First-principles data

Calculations on CHCHCHCCCO adsorbed on Ru(10-11) with rev-vdW-DF2 yield a sum of net atomic Bader charges over the adsorbate of -1.27 e, an adsorption-induced work function change at a coverage of one adsorbate per 0.93 nm² of -0.34 eV and a wavenumber of the stiffest harmonic adsorbate mode of 3064 cm^-1. Calculations on CHCN adsorbed on Mo(110) with rev-vdW-DF2 yield a sum of net atomic Bader charges over the adsorbate of -1.75 e, an adsorption-induced work function change at a coverage of one adsorbate per 1.12 nm² of -0.13 eV and a wavenumber of the stiffest harmonic adsorbate mode of 2987 cm^-1. With r2SCAN+rVV10, we obtain for Hf(OEt)4 adsorbed on amorphous SiO2 with 4.1 OH per nm² (coverage 0.34 per nm², intact) (remark: one small patch, and a learned potential made the glass; the surface is metastable, as it has a lower form; at best metastable, as a reacted form is lower in r2SCAN+rVV10) an adsorbate charge state from Bader charge analysis (net charge, electron gain negative) of 0.09 e and an adsorption-induced change in vacuum level, ΔE<sub>vac</sub> of -0.21 eV.